Computed values

Formula & System & Method & Average titanium–oxo bond length [Å] & Mean Ti–O(H2O) bond length [Å] & Mean number of solute–H···OH₂ hydrogen bonds to the outer waters & Average hydrogen-bond number ⟨NHB⟩ (donor: outer waters, acceptor: solute) \\
\hline
aqueous [TiO(H2O)5]²⁺ & octahedral, singlet & B3LYP-D4/C-PCM with 12 explicit outer waters & 1.627 & 2.148 & 9.5 & 2 \\